Calculated properties

We ran r²SCAN on cubic Cr3Ni (Pm-3n) and found that its reflectivity for light of wavelength 450 nm is 57 %, its reflectivity for light of wavelength 550 nm is 57 %, its reflectivity for light of wavelength 633 nm is 55 % and its reflectivity for light of wavelength 650 nm is 55 %.
When tetragonal ScZrRuRh (P4mm) is calculated with r²SCAN, the reflectivity for light of wavelength 450 nm is 41 %, the reflectivity for light of wavelength 550 nm is 46 %, the reflectivity for light of wavelength 633 nm is 52 % and the reflectivity for light of wavelength 650 nm is 53 %.
We ran r²SCAN on orthorhombic Nb5Ru6Pd (Immm) and found that its reflectivity for light of wavelength 450 nm is 61 %, its reflectivity for light of wavelength 550 nm is 60 %, its reflectivity for light of wavelength 633 nm is 60 % and its reflectivity for light of wavelength 650 nm is 60 %.
We ran r²SCAN on tetragonal La2TiRh4As3 (P-4m2) and found that its reflectivity for light of wavelength 450 nm is 45 %, its reflectivity for light of wavelength 550 nm is 46 %, its reflectivity for light of wavelength 633 nm is 47 % and its reflectivity for light of wavelength 650 nm is 47 %.
When rhombohedral Mg6IrZn12 (R-3) is calculated with r²SCAN, the reflectivity for light of wavelength 450 nm is 70 %, the reflectivity for light of wavelength 550 nm is 72 %, the reflectivity for light of wavelength 633 nm is 74 % and the reflectivity for light of wavelength 650 nm is 75 %.
We ran r²SCAN on Hf3Pd (Cmcm) and found that its reflectivity for light of wavelength 450 nm is 57 %, its reflectivity for light of wavelength 550 nm is 58 %, its reflectivity for light of wavelength 633 nm is 59 % and its reflectivity for light of wavelength 650 nm is 59 %.
When orthorhombic Pa2H5 (Ibam) is calculated with r²SCAN, the reflectivity for light of wavelength 450 nm is 34 %, the reflectivity for light of wavelength 550 nm is 46 %, the reflectivity for light of wavelength 633 nm is 58 % and the reflectivity for light of wavelength 650 nm is 59 %.
We ran r²SCAN on rhombohedral Ti2AlN (R3m) and found that its reflectivity for light of wavelength 450 nm is 49 %, its reflectivity for light of wavelength 550 nm is 47 %, its reflectivity for light of wavelength 633 nm is 48 % and its reflectivity for light of wavelength 650 nm is 49 %.
When Sc2ZrNiAu2Al3 (Amm2) is calculated with r²SCAN, the reflectivity for light of wavelength 450 nm is 52 %, the reflectivity for light of wavelength 550 nm is 50 %, the reflectivity for light of wavelength 633 nm is 54 % and the reflectivity for light of wavelength 650 nm is 54 %.
We ran r²SCAN on orthorhombic La2PtGa3 (Pmm2) and found that its reflectivity for light of wavelength 450 nm is 40 %, its reflectivity for light of wavelength 550 nm is 43 %, its reflectivity for light of wavelength 633 nm is 44 % and its reflectivity for light of wavelength 650 nm is 45 %.
We ran r²SCAN on tetragonal Y5Sc4 (I4/mmm) and found that its reflectivity for light of wavelength 450 nm is 47 %, its reflectivity for light of wavelength 550 nm is 51 %, its reflectivity for light of wavelength 633 nm is 55 % and its reflectivity for light of wavelength 650 nm is 55 %.
We ran r²SCAN on Pd2PtB (Imm2) and found that its reflectivity for light of wavelength 450 nm is 52 %, its reflectivity for light of wavelength 550 nm is 58 %, its reflectivity for light of wavelength 633 nm is 63 % and its reflectivity for light of wavelength 650 nm is 63 %.
When orthorhombic Rh6IrPt5 (Immm) is calculated with r²SCAN, the reflectivity for light of wavelength 450 nm is 76 %, the reflectivity for light of wavelength 550 nm is 79 %, the reflectivity for light of wavelength 633 nm is 81 % and the reflectivity for light of wavelength 650 nm is 81 %.
We ran r²SCAN on orthorhombic Ca3Pd3Au (Cmcm) and found that its reflectivity for light of wavelength 450 nm is 42 %, its reflectivity for light of wavelength 550 nm is 52 %, its reflectivity for light of wavelength 633 nm is 53 % and its reflectivity for light of wavelength 650 nm is 53 %.
When orthorhombic Y2Pd5Cu5 (Pmmm) is calculated with r²SCAN, the reflectivity for light of wavelength 450 nm is 54 %, the reflectivity for light of wavelength 550 nm is 58 %, the reflectivity for light of wavelength 633 nm is 61 % and the reflectivity for light of wavelength 650 nm is 61 %.
When orthorhombic Y3Ga2Al7 (Cmmm) is calculated with r²SCAN, the reflectivity for light of wavelength 450 nm is 59 %, the reflectivity for light of wavelength 550 nm is 57 %, the reflectivity for light of wavelength 633 nm is 58 % and the reflectivity for light of wavelength 650 nm is 59 %.
We ran r²SCAN on CsCl-type IrGa and found that its reflectivity for light of wavelength 450 nm is 46 %, its reflectivity for light of wavelength 550 nm is 46 %, its reflectivity for light of wavelength 633 nm is 48 % and its reflectivity for light of wavelength 650 nm is 49 %.
When orthorhombic Sc2Rh5Ga (Pbam) is calculated with r²SCAN, the reflectivity for light of wavelength 450 nm is 55 %, the reflectivity for light of wavelength 550 nm is 50 %, the reflectivity for light of wavelength 633 nm is 47 % and the reflectivity for light of wavelength 650 nm is 47 %.
When Ba2CuAgP2 (P-6m2) is calculated with r2SCAN+rVV10, the reflectivity for light of wavelength 450 nm is 39 %, the reflectivity for light of wavelength 550 nm is 45 %, the reflectivity for light of wavelength 633 nm is 43 % and the reflectivity for light of wavelength 650 nm is 42 %.
When orthorhombic Ca4Cu3Al (Pmm2) is calculated with r²SCAN, the reflectivity for light of wavelength 450 nm is 57 %, the reflectivity for light of wavelength 550 nm is 68 %, the reflectivity for light of wavelength 633 nm is 69 % and the reflectivity for light of wavelength 650 nm is 70 %.
When hexagonal ZrAgAu (P-6m2) is calculated with r²SCAN, the reflectivity for light of wavelength 450 nm is 62 %, the reflectivity for light of wavelength 550 nm is 62 %, the reflectivity for light of wavelength 633 nm is 61 % and the reflectivity for light of wavelength 650 nm is 59 %.
We ran r²SCAN on tetragonal CrFe2Ir (I4/mmm) and found that its reflectivity for light of wavelength 450 nm is 62 %, its reflectivity for light of wavelength 550 nm is 56 %, its reflectivity for light of wavelength 633 nm is 58 % and its reflectivity for light of wavelength 650 nm is 58 %.
When monoclinic Y5GaS5 (C2/m) is calculated with r²SCAN, the reflectivity for light of wavelength 450 nm is 23 %, the reflectivity for light of wavelength 550 nm is 22 %, the reflectivity for light of wavelength 633 nm is 23 % and the reflectivity for light of wavelength 650 nm is 24 %.
When tetragonal TiNi3Zn2 (P4/mmm) is calculated with r²SCAN, the reflectivity for light of wavelength 450 nm is 48 %, the reflectivity for light of wavelength 550 nm is 52 %, the reflectivity for light of wavelength 633 nm is 59 % and the reflectivity for light of wavelength 650 nm is 61 %.